Within DFT (r2SCAN), Sr2FeCrAsO3 [P4/nmm, #129] is found to have an electron density of states mass of 2.0 m_e, an effective density of conduction states at 300 K of 7e+19 per cm³, a distance to the next conduction band of its spin of 0.07 eV, a hole mass of 1.1 m_e, a hole density of states mass of 1.4 m_e and an effective density of valence states at 300 K of 4.3e+19 per cm³. Within r2SCAN+rVV10, C10H8CaO11Zn [P2/c, #13] is found to have an electron density of states mass of 3.6 m_e, an effective density of conduction states at 300 K of 1.7e+20 per cm³, a distance to the next conduction band of 0.12 eV, a hole mass of 7.9 m_e, a hole density of states mass of 6.1 m_e and an effective density of valence states at 300 K of 3.7e+20 per cm³.